DFT results

Formula & Symmetry & System & Theory & Remark & Surface formation energy [J/m^2] \\
\hline
HfCoSi & Pnma, orthorhombic & (001) face, 7.0 Å film & GGA-PBEsol & - & 2.91 \\
Cr$_3$Rh$_4$ & I4/mmm, tetragonal & (100) face, 5.3 Å film & GGA-PBEsol & doubtful: the cells may differ in a second way, such as a distortion that only some of them made, so their differences needn't come from the stated change & 2.82 \\